Computed values

Calculations on an O atom (bonded to 2 In and 2 Ga; 3.18 Å from the defect) at an O vacancy (charge 0; the missing O was bonded to 2 In and 1 Ga; nearest metals Ga at 1.1 Å, In at 2.0 Å, In at 3.0 Å, Zn at 3.2 Å and In at 3.6 Å) in InGaZnO₄ quenched into the amorphous state at 270 K ps⁻¹ with r²SCAN (remark: such values missed their lab check; a learned potential made the glass; includes a lasting rearrangement of the glass) yield a C_Q(¹⁷O) of 3.30 MHz and an EFG tensor asymmetry of 0.57.